First-principles data

| Compound | Space group | Theory | Surface energy γ [J m⁻²] |
|---|---|---|---|
| trigonal MnW6Nb2 (10-13) surface | No. 164 | r2SCAN | 3.01 |